Calculated properties

When the hexagonal arsenic telluride(10-10) surface (space group No. 173) is calculated with r2SCAN+D4, the surface energy per unit area is 0.3 J m⁻². We ran DFT-PBEsol on the tetragonal Al2CoCr(110) surface (space group No. 123) and found that its surface energy per unit area is 2.0 J m⁻². We ran DFT (r2SCAN) on the (101) surface of CrCoNiCuH4 (space group I-4m2) and found that its surface energy per unit area is 1.1 J m⁻². We ran r2SCAN+rVV10 on the trigonal HgIn2Te2(0001) surface (space group No. 164) and found that its surface energy per unit area is 0.1 J m⁻². We ran DFT (r2SCAN) on the tetragonal As2Mn2Sr(105) surface (space group No. 139) and found that its surface energy per unit area is 0.7 J m⁻². When the orthorhombic C2GeLa2Mn4Si(104) surface (space group No. 38) is calculated with DFT (r2SCAN), the surface energy per unit area is 1.5 J m⁻². When the tetragonal Te4V(110) surface (space group No. 124) is calculated with r2SCAN+rVV10, the surface energy per unit area is 0.3 J m⁻². When the tetragonal sodium ferrite(100) surface (space group No. 92) is calculated with DFT (r2SCAN), the surface energy per unit area is 1.0 J m⁻². We ran DFT-PBEsol on the (10-1) surface of MoCo (space group P21/m) and found that its surface energy per unit area is 3.1 J m⁻². When the L21 Pt2ScSn(111) surface is calculated with DFT (r2SCAN), the surface energy per unit area is 1.0 J m⁻². When the rhombohedral Fe7Nb4Zr2(01-12) surface (space group No. 166) is calculated with DFT (r2SCAN), the surface energy per unit area is 2.5 J m⁻². We ran r2SCAN+rVV10 on the (111) surface of FeCoRuSi (space group F-43m) and found that its surface energy per unit area is 2.9 J m⁻². We ran DFT (r2SCAN) on the L21 Co2MnTi(331) surface and found that its surface energy per unit area is 2.7 J m⁻². We ran DFT (r2SCAN) on the rhombohedral F6InTa(11-20) surface (space group No. 148) and found that its surface energy per unit area is 0.1 J m⁻². We ran r2SCAN+rVV10 on the monoclinic GeLiTe2(10-1) surface (space group No. 10) and found that its surface energy per unit area is 0.3 J m⁻². When the cubic Co3MnSi2V2(221) surface (space group No. 224) is calculated with DFT (r2SCAN), the surface energy per unit area is 2.6 J m⁻².